1. SrPt$_2$AlSn in P4/nmm, #129: r²SCAN energy of formation -0.93 eV per atom
2. PdSi$_3$As$_2$ in P1, #1: r²SCAN energy of formation -0.17 eV per atom
3. TcIr in P$\bar{6}$m2, #187: r²SCAN energy of formation -0.23 eV per atom
4. CuMn2O6 in P-31m: r²SCAN+U+rVV10 energy of formation -1.19 eV per atom
5. RbHgNpTe3 in Cmcm: r²SCAN+rVV10 energy of formation -1.03 eV per atom
6. Sc$_5$ZrRu$_6$ in Immm, #71: r²SCAN energy of formation -0.61 eV per atom
7. Rb$_3$Nb$_5$O$_{14}$ in P31m, #157: r²SCAN energy of formation -2.78 eV per atom
8. HfTa$_3$Mn$_8$ in P3m1, #156: r²SCAN energy of formation -0.08 eV per atom
9. Sr$_2$Au$_4$Ge$_3$Si in P$\bar{4}$m2, #115: r²SCAN energy of formation -0.49 eV per atom
10. Ba$_2$Mg$_3$Al in R$\bar{3}$m, #166: r²SCAN energy of formation -0.11 eV per atom
11. KCuPO4 in P21: r²SCAN+U energy of formation -2.09 eV per atom
12. NbRhCu$_4$ in F$\bar{4}$3m, #216: r²SCAN energy of formation -0.14 eV per atom
13. Nb$_3$Cr$_8$Al in P3m1, #156: r²SCAN energy of formation 0.13 eV per atom
14. LiSc2SbO6 in R3: r²SCAN energy of formation -2.81 eV per atom
15. Rb4BiPu3O12 in P-1: r²SCAN+U energy of formation -2.41 eV per atom
16. CaCo2GeC in Cmcm: r²SCAN energy of formation -0.21 eV per atom